First-principles data

[PET-OMat-S+D3(BJ) (machine-learned potential)] Sb4SSeTe4 (Pm), sheet, 1 layer: formation energy per atom = -0.09 eV per atom
[vdW-DF2] TiFeS2 (P-3m1), (10-10) surface, 11.6 Å film (remark: doubtful: it includes the strain energy of another functional's geometry): surface energy σ = 0.57 J/m²
[PBEsol] Al3 Ta1, (100) surface slab, ~8 Å thick, outermost Al replaced by Ga: average DOS within approximately ±0.2 eV of the Fermi level = 0.578 states/eV per atom
[PBE+D3(BJ)] SnPbGe2 (P-4m2): average DOS within approximately ±0.4 eV of the Fermi level = 0.134 states/eV per atom
[optB88-vdW] (100)-oriented As2 Pd2 Sr1 surface (I4/mmm), 4.4 Å thick layer: surface energy σ = 0.81 J/m²
[RPBE] C4 Ta3 Zr1 (Pm-3m) (remark: doubtful: it includes the strain energy of another functional's geometry): energy of mixing ΔE_mix (reference states: TaC and ZrC, both in space group Fm-3m) = -3.681 meV atom⁻¹
[PBE+D3] (10-10)-oriented Al3 As2 Ga3 P1 Sb3 surface (P31m), 18.8 Å thick layer: valence band maximum below the vacuum level = 4.43 eV
[r²SCAN] S3 Ta1 Te1 W1 (P3m1): average DOS within approximately ±0.4 eV of the Fermi level = 0.402 states/eV per atom
[PBE+D3(BJ)] Pt2 S6 Sn1 (P-31m), atomically thin sheet, thickness of 2 layers: cleaving energy = 0.38 J/m²
[LDA] As4 Br3 P3, atomically thin sheet (remark: doubtful): electron affinity χ = 4.75 eV
[PBEsol] Cu4 P10 Sn1 (R3m), neutral Cu vacancy (3-fold site), relative to the pure elements, supercell of 30 atoms: E_f = 1.38 eV
[PET-OMAD-S (machine-learned potential)] Ba1 Pb3 (Pm-3m): volume = 32.0 Å^3/atom